Computed values

amorphous zirconium scandium oxide (Zr₀.₉₄Sc₀.₀₆O₁.₉₇) by r²SCAN+rVV10 (remark: a learned potential made the glass) -> Born effective charge averaged over O atoms -2.59 e, Born effective charge averaged over Sc atoms 3.82 e, Born effective charge averaged over Zr atoms 5.18 e
amorphous Se-Te-Ge (32 at.% Te and 5 at.% Ge, balance Se) by r²SCAN+rVV10 (remark: a learned potential made the glass) -> Born effective charge averaged over Ge atoms 2.63 e, Born effective charge averaged over Se atoms -0.74 e, Born effective charge averaged over Te atoms 1.09 e
amorphous Y2O3 by r²SCAN+rVV10 (remark: a learned potential made the glass) -> Born effective charge averaged over O atoms -2.44 e, Born effective charge averaged over Y atoms 3.66 e
amorphous Se-Sn-Sb-Ge (13 at.% Sn, 6 at.% Sb and 5 at.% Ge, balance Se) by r²SCAN+rVV10 (remark: a learned potential made the glass) -> Born effective charge averaged over Ge atoms 2.54 e, Born effective charge averaged over Sb atoms 2.74 e, Born effective charge averaged over Se atoms -0.91 e, Born effective charge averaged over Sn atoms 3.10 e
amorphous Se-Te-Sb-Ge (28 at.% Te, 19 at.% Sb and 12 at.% Ge, balance Se) by r²SCAN+rVV10 (remark: a learned potential made the glass) -> Born effective charge averaged over Ge atoms 2.50 e, Born effective charge averaged over Sb atoms 3.00 e, Born effective charge averaged over Se atoms -1.72 e, Born effective charge averaged over Te atoms -0.52 e
amorphous Si₀.₃₁₁C₀.₆₈₉:H (39 at.% H, mass density 1.984 g cm⁻³) by r²SCAN+rVV10 (remark: a learned potential made the glass) -> Born effective charge averaged over C atoms -0.97 e, Born effective charge averaged over H atoms -0.03 e, Born effective charge averaged over Si atoms 2.23 e
amorphous Ta75Al25 oxide by r²SCAN+rVV10 (remark: a learned potential made the glass) -> Born effective charge averaged over Al atoms 3.27 e, Born effective charge averaged over O atoms -2.29 e, Born effective charge averaged over Ta atoms 5.79 e
amorphous lanthanum yttrium barium oxide (La₀.₇₃Y₀.₁₈Ba₀.₀₉O₁.₄₅₅) by r²SCAN+rVV10 (remark: a learned potential made the glass) -> Born effective charge averaged over Ba atoms 2.72 e, Born effective charge averaged over La atoms 4.00 e, Born effective charge averaged over O atoms -2.62 e, Born effective charge averaged over Y atoms 3.66 e
amorphous S-Ge (38 at.% Ge, balance S) by r²SCAN+rVV10 (remark: a learned potential made the glass) -> Born effective charge averaged over Ge atoms 2.42 e, Born effective charge averaged over S atoms -1.48 e
amorphous niobium titanium silicon oxide (Nb₀.₄₇Ti₀.₃₈Si₀.₁₅O₂.₂₃₅) by r²SCAN+rVV10 (remark: a learned potential made the glass) -> Born effective charge averaged over Nb atoms 6.09 e, Born effective charge averaged over O atoms -2.41 e, Born effective charge averaged over Si atoms 4.07 e, Born effective charge averaged over Ti atoms 5.09 e
amorphous IGZO (Ga:In:Zn = 55:23:22) by r²SCAN+rVV10 (remark: a learned potential made the glass) -> Born effective charge averaged over Ga atoms 2.93 e, Born effective charge averaged over In atoms 3.20 e, Born effective charge averaged over O atoms -2.03 e, Born effective charge averaged over Zn atoms 2.14 e
amorphous Al74Hf16Lu10 oxide by r²SCAN+rVV10 (remark: a learned potential made the glass) -> Born effective charge averaged over Al atoms 2.82 e, Born effective charge averaged over Hf atoms 4.53 e, Born effective charge averaged over Lu atoms 3.54 e, Born effective charge averaged over O atoms -2.00 e
amorphous indium tin tungsten oxide (In₀.₄₂Sn₀.₄W₀.₁₈O₁.₉₇) by r²SCAN+rVV10 (remark: a learned potential made the glass) -> Born effective charge averaged over In atoms 3.46 e, Born effective charge averaged over O atoms -2.10 e, Born effective charge averaged over Sn atoms 4.14 e, Born effective charge averaged over W atoms 5.69 e
amorphous zirconium titanium bismuth oxide (Zr₀.₅Ti₀.₃₃Bi₀.₁₇O₁.₉₁₅) by r²SCAN+rVV10 (remark: a learned potential made the glass) -> Born effective charge averaged over Bi atoms 4.45 e, Born effective charge averaged over O atoms -2.64 e, Born effective charge averaged over Ti atoms 4.94 e, Born effective charge averaged over Zr atoms 5.32 e
amorphous ITO (In:Sn = 50:50) by r²SCAN+rVV10 (remark: a learned potential made the glass) -> Born effective charge averaged over In atoms 3.35 e, Born effective charge averaged over O atoms -2.12 e, Born effective charge averaged over Sn atoms 4.08 e
amorphous HfScON (30.3 at.% Hf, 6.7 at.% Sc, 47.9 at.% O and 15.1 at.% N) by r²SCAN+rVV10 (remark: a learned potential made the glass) -> Born effective charge averaged over Hf atoms 4.91 e, Born effective charge averaged over N atoms -3.23 e, Born effective charge averaged over O atoms -2.62 e, Born effective charge averaged over Sc atoms 3.81 e
amorphous S-Se-Ge (36 at.% Se and 14 at.% Ge, balance S) by r²SCAN+rVV10 (remark: a learned potential made the glass) -> Born effective charge averaged over Ge atoms 2.43 e, Born effective charge averaged over S atoms -0.57 e, Born effective charge averaged over Se atoms -0.17 e
amorphous titanium tantalum oxide (Ti₀.₈₉Ta₀.₁₁O₂.₀₅₅) by r²SCAN+rVV10 (remark: a learned potential made the glass) -> Born effective charge averaged over O atoms -2.67 e, Born effective charge averaged over Ta atoms 6.56 e, Born effective charge averaged over Ti atoms 5.36 e
amorphous Ga22Ge15Se63 by r²SCAN+rVV10 (remark: a learned potential made the glass) -> Born effective charge averaged over Ga atoms 2.44 e, Born effective charge averaged over Ge atoms 2.46 e, Born effective charge averaged over Se atoms -1.44 e
amorphous Si73Mg15Y12 oxide by r²SCAN+rVV10 (remark: a learned potential made the glass) -> Born effective charge averaged over Mg atoms 2.03 e, Born effective charge averaged over O atoms -1.71 e, Born effective charge averaged over Si atoms 3.22 e, Born effective charge averaged over Y atoms 3.50 e
amorphous Ta37Hf36Sc27 oxide by r²SCAN+rVV10 (remark: a learned potential made the glass) -> Born effective charge averaged over Hf atoms 5.04 e, Born effective charge averaged over O atoms -2.44 e, Born effective charge averaged over Sc atoms 3.96 e, Born effective charge averaged over Ta atoms 5.73 e
amorphous S-Ge-Se (28 at.% Ge and 20 at.% Se, balance S) by r²SCAN+rVV10 (remark: a learned potential made the glass) -> Born effective charge averaged over Ge atoms 2.46 e, Born effective charge averaged over S atoms -1.09 e, Born effective charge averaged over Se atoms -0.61 e
amorphous aluminum titanium oxide (Al₀.₆₂Ti₀.₃₈O₁.₆₉) by r²SCAN+rVV10 (remark: a learned potential made the glass) -> Born effective charge averaged over Al atoms 3.11 e, Born effective charge averaged over O atoms -2.16 e, Born effective charge averaged over Ti atoms 4.53 e
amorphous tantalum barium titanium germanium oxide (Ta₀.₄Ba₀.₃₁Ti₀.₁₇Ge₀.₁₂O₁.₈₉) by r²SCAN+rVV10 (remark: a learned potential made the glass) -> Born effective charge averaged over Ba atoms 2.86 e, Born effective charge averaged over Ge atoms 3.61 e, Born effective charge averaged over O atoms -2.24 e, Born effective charge averaged over Ta atoms 5.45 e, Born effective charge averaged over Ti atoms 4.36 e
amorphous tin gallium zinc aluminum oxide (Sn₀.₃₉Ga₀.₂₂Zn₀.₂₂Al₀.₁₇O₁.₅₈₅) by r²SCAN+rVV10 (remark: a learned potential made the glass) -> Born effective charge averaged over Al atoms 2.90 e, Born effective charge averaged over Ga atoms 3.02 e, Born effective charge averaged over O atoms -2.01 e, Born effective charge averaged over Sn atoms 3.99 e, Born effective charge averaged over Zn atoms 2.17 e
amorphous Hf50Ba24Si18La8 oxynitride with 42% N by r²SCAN+rVV10 (remark: a learned potential made the glass) -> Born effective charge averaged over Ba atoms 2.81 e, Born effective charge averaged over Hf atoms 4.26 e, Born effective charge averaged over La atoms 4.11 e, Born effective charge averaged over N atoms -2.92 e, Born effective charge averaged over O atoms -2.41 e, Born effective charge averaged over Si atoms 3.15 e
amorphous Te-Si (33 at.% Si, balance Te) by r²SCAN+rVV10 (remark: a learned potential made the glass) -> Born effective charge averaged over Si atoms 1.69 e, Born effective charge averaged over Te atoms -0.83 e
amorphous lanthanum titanium oxide (La₀.₅₁Ti₀.₄₉O₁.₇₄₅) by r²SCAN+rVV10 (remark: a learned potential made the glass) -> Born effective charge averaged over La atoms 4.29 e, Born effective charge averaged over O atoms -2.52 e, Born effective charge averaged over Ti atoms 4.51 e
amorphous Si58Y28B14 oxynitride with 48% N by r²SCAN+rVV10 (remark: a learned potential made the glass) -> Born effective charge averaged over B atoms 2.01 e, Born effective charge averaged over N atoms -2.36 e, Born effective charge averaged over O atoms -2.05 e, Born effective charge averaged over Si atoms 3.21 e, Born effective charge averaged over Y atoms 3.69 e
amorphous Ta50Ba30Al20 oxide by r²SCAN+rVV10 (remark: a learned potential made the glass) -> Born effective charge averaged over Al atoms 2.96 e, Born effective charge averaged over Ba atoms 2.82 e, Born effective charge averaged over O atoms -2.17 e, Born effective charge averaged over Ta atoms 5.14 e
amorphous niobium titanium oxide (Nb₀.₅₁Ti₀.₄₉O₂.₂₅₅) by r²SCAN+rVV10 (remark: a learned potential made the glass) -> Born effective charge averaged over Nb atoms 6.56 e, Born effective charge averaged over O atoms -2.66 e, Born effective charge averaged over Ti atoms 5.38 e
amorphous Te-Ge-In (22 at.% Ge and 17 at.% In, balance Te) by r²SCAN+rVV10 (remark: a learned potential made the glass) -> Born effective charge averaged over Ge atoms 2.17 e, Born effective charge averaged over In atoms 2.96 e, Born effective charge averaged over Te atoms -1.61 e